DFT results

Formula & System & Functional & Remark & Result \\
\hline
clean a-Al2O3 slab & surface O atom (bonded to 3 Al; 1.3 Å below the surface's top heavy atom; one of 8 alike) & r²SCAN on r²SCAN+rVV10 geometries & one small patch, and a learned potential made the glass & ground-state QTAIM charge of O -1.67 e; Bader atomic charge q(O) in the core-hole final state, hole charge counted -0.94 e; spread of initial-state O 1s binding-energy shifts over like sites (maximum minus minimum) 0.83 eV \\
amorphous HfO2 with 6.7 OH groups/nm² & surface O atom (bonded to 2 Hf, and to Al of the adsorbate; 1.0 Å below the adsorbate-free surface's top heavy atom) beside the adsorbed product of the step O-H* + AlEt3 → O-AlEt2* + C2H6, coverage 0.84 per nm² & r²SCAN on r²SCAN+rVV10 geometries & one small patch, and a learned potential made the glass; the product may have lower forms & ground-state QTAIM charge of O -1.43 e; Bader atomic charge q(O) in the core-hole final state, hole charge counted -0.84 e \\
low quartz (SiO2) & defect pair of an O vacancy and C at the Si position (VO–CSi), charge +2 & r2SCAN & - & Bader partial charge q on one oxygen atom lying 5.2 Å from the defect center -1.61 e; Bader partial charge q on one silicon atom lying 5.2 Å from the defect center 3.22 e; Bader partial charge q on one silicon atom lying 5.3 Å from the defect center 3.21 e \\
m-ZrO2 & Rh at the Zr position (RhZr), charge -1 & r2SCAN & - & mean QTAIM charge q(O) of 2 atoms 2.0 Å from the centre of the defect -1.15 e; mean QTAIM charge q(O) of 2 atoms 2.1 Å from the centre of the defect -1.23 e; mean QTAIM charge q(O) of 2 atoms 2.2 Å from the centre of the defect -1.27 e; Bader partial charge q on one oxygen atom lying 2.9 Å from the defect center -1.30 e; Bader partial charge q on one zirconium atom lying 3.1 Å from the defect center 2.65 e; Bader partial charge q on one zirconium atom lying 3.3 Å from the defect center 2.65 e \\